First-principles data

When La3IrGa [C2/m] is calculated with r²SCAN, the formation energy from the elements is -0.6 eV/atom.
When KLi₂Bi₃Se₆ [C2/m, no. 12] is calculated with r2SCAN+rVV10, the formation energy from the elements is -0.8 eV/atom.
We ran r2SCAN+rVV10 on CaInBi [Pnma] and found that its formation energy from the elements is -0.6 eV/atom.
We ran r²SCAN on La₂FeAl₄Ge₂ [I4/mmm, no. 139] and found that its formation energy from the elements is -0.6 eV/atom.
We ran r2SCAN+rVV10 on Na₂TlNpBr₆ [R3, no. 146] and found that its formation energy from the elements is -1.6 eV/atom.
We ran r2SCAN+rVV10 on Cs₃YU₂Se₆ [C2/m, no. 12] and found that its formation energy from the elements is -1.8 eV/atom.
When Mg₄IrAg₃ [P4/mmm, no. 123] is calculated with r²SCAN, the formation energy from the elements is -0.3 eV/atom.
When Cu2PtGa [P4/mmm] is calculated with r²SCAN, the formation energy from the elements is -0.3 eV/atom.
When Rb₂Ag₂PuSe₄ [C2/m, no. 12] is calculated with r2SCAN+rVV10, the formation energy from the elements is -1.2 eV/atom.
We ran r²SCAN on YNi₃Ga₂ [P6̄2m, no. 189] and found that its formation energy from the elements is -0.6 eV/atom.
We ran r²SCAN on CsLi₂(SH)₃ [P2₁/m, no. 11] and found that its formation energy from the elements is -0.9 eV/atom.
We ran r²SCAN on Zn2GeAs4 [Pnma] and found that its formation energy from the elements is -0.2 eV/atom.
When C₂H₅O₃Re [P2₁/c, no. 14] is calculated with r2SCAN+rVV10, the formation energy from the elements is -0.6 eV/atom.
When C13H16O4S [P21] is calculated with r2SCAN+rVV10, the formation energy from the elements is -0.2 eV/atom.
When BaLuSi4N7 [P63mc] is calculated with r²SCAN, the formation energy from the elements is -1.5 eV/atom.
We ran r²SCAN on LaYFe4 [F-43m] and found that its formation energy from the elements is 0.1 eV/atom.
We ran r2SCAN+rVV10 on K2CeS3 [C2/m] and found that its formation energy from the elements is -1.8 eV/atom.
When Fr₄CoO₃ [P1̄, no. 2] is calculated with r2SCAN+U+rVV10, the formation energy from the elements is -1.2 eV/atom.
We ran r2SCAN+rVV10 on C₁₀H₁₂I₈N₂Te [C2/c, no. 15] and found that its formation energy from the elements is -0.1 eV/atom.
When SrCaPd₅Ge₂ [P4/mmm, no. 123] is calculated with r²SCAN, the formation energy from the elements is -0.6 eV/atom.
We ran r²SCAN on LiVF6 [C2/m] and found that its formation energy from the elements is -3.0 eV/atom.
We ran r²SCAN on MgPd₄Au [Cmmm, no. 65] and found that its formation energy from the elements is -0.4 eV/atom.
We ran r2SCAN+U on CaMn2O4 [P21/m] and found that its formation energy from the elements is -2.4 eV/atom.
When La₄Au₃Al [Pmm2, no. 25] is calculated with r²SCAN, the formation energy from the elements is -0.7 eV/atom.